DFT results

Formula & Space group & Theory & Lattice parameter along the a axis [angstrom] & Unit-cell parameter c [angstrom] & ρ_calc [g/cm^3] & Average nearest-neighbor distance ⟨dNN⟩ [angstrom] & Shortest Te–neighbor distance in the first coordination shell [angstrom] & Largest Te–ligand distance in the first coordination shell [angstrom] \\
\hline
Pb₅S₂SeTe₂ & I4mm & r²SCAN & 4.422 & 32.05 & 7.601 & 2.932 & 3.077 & 3.573 \\